First-principles data

1. ordered InP0.4As0.2Sb0.4 [Cm], substitutional Si impurity at the P site, 1/6 substitution: r²SCAN+D3(BJ)-ATM (remark: doubtful) substitution energy 1.46 eV
2. Zr4NbZn5(110) surface [P4/mmm], 4.8 Å thick film: r²SCAN+SOC (remark: doubtful: it includes the strain energy of another functional's geometry) surface energy 1.82 J/m2
3. Sc5PdNi4(110) surface [P4/mmm], 8.9 Å thick film: BEEF-vdW (remark: doubtful: it includes the strain energy of another functional's geometry) surface energy 1.30 J/m2
4. Ag6Al(0001) surface [R-3], 4.7 Å thick film: MVS calculated band gap 0.00 eV
5. Mg3Au12In [P4/mmm], neutral Au vacancy (site 5 of 5), 32-atom cell: DFT (r2SCAN) mean outward shift of the defect site's first shell of neighbours -0.052 Å, largest shift of a host atom 0.136 Å
6. Y2ScAu2(100) surface [P4/mbm], 11.9 Å thick film: DFT (r2SCAN) surface energy 1.37 J/m2
7. LiSnAs(10-11) surface [R-3m], 10.8 Å thick film: DFT (r2SCAN) electron affinity 3.18 eV
8. Ta2TiO6 [P42/mnm], (001) surface, 8.9 Å film: DFT (r2SCAN) largest spin moment on one atom 0.000 μB
9. ordered Hg0.2Zn0.8Se0.6S0.2Te0.2 [Pm]: Stillinger-Weber (force field) bulk modulus 74 GPa
10. BaCuBiSe3(010) surface [P21/m], 6.2 Å thick film: N12 ionization potential 4.03 eV
11. Ba2AgSbO6 [I4/m]: hybrid DFT (HSE06) calculated widest gap near the Fermi level 2.098 eV, calculated gap between filled and empty levels 2.098 eV
12. ordered ZnS0.5Se0.25Te0.25 [Pm], substitutional Al impurity at the Zn site (next to 3 S and 1 Se), doped with 25% Al, biaxially strained by -2.4% in the (001) plane ({10-10} in parent hexagonal indices): DFT-PBEsol lattice constant a 6.349 Å, lattice constant b 3.866 Å, lattice constant c 7.368 Å, mean distance from the doped site to its 4 nearest neighbours 2.362 Å, change in volume per atom 5.383 %
13. Sr2Rh4AgSb3 [P-4m2], Au substituting for Rh (site 1 of 3), 1 in 16: DFT-PBEsol substitution energy 0.91 eV
14. cotunnite-type manganese difluoride(010) surface [Pnma], 10.5 Å thick film: N12 (remark: not the ground state) magnetic moment 1.67 μB/atom
15. WRu5Si4 [P4/mmm]: hybrid DFT (HSE06) bulk modulus 306 GPa
16. RuCo2Ni3Al6 [I4mm], neutral Al vacancy (site 2 of 3), 24-atom cell: hybrid DFT (HSE06) density of states within about 0.4 eV of the Fermi level 0.261 states/eV per atom, spin polarisation near the Fermi level 10.65 %, net spin moment of the cell 4.874 μB, largest spin moment on one atom 1.496 μB